First-principles data

Task: estimate the SCAN+rVV10 result for BaSrBi2O6 (space group Cm, No. 8) (remark: doubtful: it includes the strain energy of another functional's geometry).
Answer: enthalpy of mixing ΔH_mix from the C2/m end members BaBiO3 and SrBiO3 4.924 meV per atom